DFT results

Crystal, Space group, System, Functional, Remark, log10 of the carbon solubility (atoms per host atom) at 100 °C, log10 of the carbon solubility (atoms per host atom) at 400 °C
hexagonal Ti2AlN, "P6_3/mmc, hexagonal", "C interstitial, kick-out configuration with C on the N site, in equilibrium with 1 bar CH4 and 1 bar H2, provided no compound precipitates", RPBE on rescaled r²SCAN geometries, "not checked against measurements; the lowest interstitial has a host atom off its site, which may take a high barrier to reach; in the undisturbed crystal it would dissolve less, bind to vacancies more strongly and perhaps move faster", -15.2, -6.1